HSE06 run on polar-face SiO₂/4H-SiC structure with one C atom near the interface replaced by O, interface 2: SiO₂ on the (0001̄) C-polar face of 4H-SiC, site 6.2 Å into the 4H-SiC, 4 Si neighbours (remark: one site in one model; this method missed its lab check) finished: a_iso (29Si, atom with the most spin, q = +1) = -326.4 MHz